First-principles data

We ran HSE06 on r²SCAN geometries on an H atom (of a hydroxyl; nearest O at 1.002 and 1.59 Å; its O has Zn at 1.91 Å (which has 4 O), Zn at 1.97 Å (3 O)) at interstitial H (charge -1; as a hydroxyl; nearest metals Zn at 2.4 Å, Zn at 2.5 Å, Zn at 2.7 Å, In at 3.2 Å and Ga at 3.3 Å) in low-density a-InGaZnO4 (ρ = 5.53 g/cm³) (remark: such values missed their lab check, which had only other elements; a learned potential made the glass; it may ionize in a larger cell; metals trap two of the electrons, and in HSE06 such forms are almost never as stable as charge +1; includes a lasting rearrangement of the glass) and found that its ²H quadrupolar coupling constant (C_Q) is 0.189 MHz and its quadrupolar asymmetry is 0.07.